First-principles data

- Hf-Mn compound HfMn2 (P63/mmc, #194): DFT (r2SCAN) rms displacement along one axis at 0 K (Hf) 0.030 Å, rms displacement along one axis at 0 K (Mn) 0.040 Å
- calcium manganese oxide (Ca4Mn2O7) (Cmce, #64): r2SCAN+U rms displacement along one axis at 0 K (Ca) 0.049 Å, rms displacement along one axis at 0 K (Mn) 0.037 Å, rms displacement along one axis at 0 K (O) 0.059 Å
- yttrium disilicide (YSi2) (C2/m, #12): DFT (r2SCAN) rms displacement along one axis at 0 K (Y) 0.037 Å, rms displacement along one axis at 0 K (Si) 0.050 Å
- Ni-Ir compound Ni5Ir (P-62m, #189): DFT (r2SCAN) rms displacement along one axis at 0 K (Ni) 0.040 Å, rms displacement along one axis at 0 K (Ir) 0.027 Å